With a mean-field microkinetic model on optB88-vdW//rev-vdW-DF2 (worse than guessing on published processes), we obtain for thermal-mode ALD Ru on Ru(0001) (precursor: Ru(CO)5, co-reactant: O2) (doses: 10 Pa for 2 s then 100 Pa for 10 s, with 5 s purges) (remark: this model missed its lab check; the model has no sink for the precursor's carbon, so any that stays limits growth; no sign that the precursor is stable) a highest temperature of the ALD window, scanned from 50 to 400 °C of 50 °C.